Calculated properties

According to r2SCAN meta-GGA, an O atom (bonded to 3 In and 1 Zn; 3.66 Å from the defect) at an O vacancy (charge 0; the missing O was bonded to 2 Ga and 3 Zn; nearest metals Zn at 1.7 Å, Ga at 1.7 Å, Ga at 2.3 Å, Zn at 2.4 Å and Zn at 2.5 Å) in InGaZnO4 (amorphous, low density, 5.53 g/cm³) (remark: not checked against measurements; a learned potential made the glass; with the core hole its sign may differ) has an initial-state contribution to the O 1s binding energy shift from the average over O atoms in the defect-free film of 0.26 eV and a ΔEB(O 1s, initial state) with respect to the same site in the defect-free cell of -0.01 eV.